| Compound | Symmetry | Case | Theory | Remark | Result |
|---|---|---|---|---|---|
| trigonal InScAlN3 | P3m1 | O-for-N substitution (ON) (next to 3 In and 3 Sc), with 16.7% oxygen | r2SCAN | - | lattice constant a 3.115 Å; lattice constant c 8.029 Å; mean distance from the doped site to its 6 nearest neighbours 2.494 Å; change in volume per atom 4.098 % |
| cubic Cd3ZnTe4 | P-43m | - | PET-OMAD-S (machine-learned potential) | - | volume 33 Å³ per atom |
| tetragonal Rb2Ca2AsSb | P4mm | neutral vacant Ca site (VCa), +1.5% biaxial strain in the (001) plane, 24-atom supercell | PBEsol | - | mean outward shift of the defect site's first shell of neighbours 0.122 Å; largest shift of a host atom 0.579 Å |
| monoclinic Sn2GeSi2CN8 | Pm | - | LDA | doubtful: the cell and its end members may not have kept one structure | energy of mixing from Sn2GeSi3N8 and Sn2GeC3N8 in the Pm structure 0.115 meV/atom |
| triclinic HfZr3O8 | P1 | neutral vacant Zr site (VZr) (site 3 of 3), 36 atoms per supercell, pure elements as reference | optB88-vdW | doubtful: it includes the strain energy of another functional's geometry | defect formation energy 16.8 eV |
| cubic strontium fluoride | - | Ag-for-Sr substitution (AgSr), sublattice concentration 1/8 | mBJ | - | computed widest gap near the Fermi level 6.635 eV; computed gap between filled and empty levels 2.038 eV |
| Ta3Nb2C5 | C2/m | neutral C vacancy (site 2 of 3), 30-atom cell | LDA | - | density of states within about 0.4 eV of the Fermi level 0.344 states/eV per atom |
| orthorhombic MnZnPd2 (1 1 0) surface | Pmmm | thickness t = 6.7 Å | PET-OMat-S (machine-learned potential) | - | surface energy 1.2 J/m² |